DFT-r2SCAN gives MgPd5Sb in No. 123 a mean Bader basin volume (Mg) of 5.5 Å³, a mean Bader basin volume (Pd) of 18.9 Å³ and a mean Bader basin volume (Sb) of 18.0 Å³. r2SCAN+rVV10 predicts that Rb2TlTcI8 in No. 10 has a mean Bader basin volume (Rb) of 30.1 Å³, a mean Bader basin volume (Tl) of 26.8 Å³, a mean Bader basin volume (Tc) of 16.1 Å³ and a mean Bader basin volume (I) of 47.9 Å³. DFT-r2SCAN predicts that NdAsS in No. 62 has a mean Bader basin volume (Nd) of 18.4 Å³, a mean Bader basin volume (As) of 23.9 Å³ and a mean Bader basin volume (S) of 25.9 Å³. r2SCAN+rVV10 gives Co2PdTa4Se12 in C2/m a mean Bader basin volume (Co) of 11.2 Å³, a mean Bader basin volume (Pd) of 18.6 Å³, a mean Bader basin volume (Ta) of 13.0 Å³ and a mean Bader basin volume (Se) of 26.1 Å³.